| Crystal | Space group | Method | net magnetization [μB/atom] |
|---|---|---|---|
| tetragonal MnFe₂Pt₉ | P4/mmm | r2SCAN | 1.20 |
| LiMoP2O7 | P21 | r2SCAN+U | 0.27 |
| tetragonal FeNi₂PtN | P4/mmm | r2SCAN | 0.86 |
| Ag3TcCl7 | Cm | r2SCAN+rVV10 | 0.00 |
| monoclinic C₈H₆Cl₂Cu₂N₄ | P2₁/c | r2SCAN+rVV10 | 0.00 |
| Y2RhGeSi | C2/m | r2SCAN | 0.10 |
| PbMnPuO5 | P-1 | r2SCAN+U | 0.88 |
| tetragonal Rb₄AgPu₃O₁₂ | I4/m | r2SCAN+U | 0.15 |
| orthorhombic Fr₂CuCrS₄ | Fddd | r2SCAN+rVV10 | 0.12 |
| C18H30Ni2O24Zn | C2 | r2SCAN+U+rVV10 | 0.05 |
| orthorhombic MnAu₁₄Ga | Amm2 | r2SCAN | 0.00 |
| CaPuV2O8 | I-4m2 | r2SCAN+U | 0.33 |
| orthorhombic Eu₂Co₂GeC | Immm | r2SCAN | 0.00 |
| Cs3RbCr2Br9 | P-3m1 | r2SCAN+U+rVV10 | 0.47 |
| monoclinic NaPb₂MnBr₈ | P2/m | r2SCAN+U+rVV10 | 0.34 |
| orthorhombic FeGaGe | Fddd | r2SCAN | 0.65 |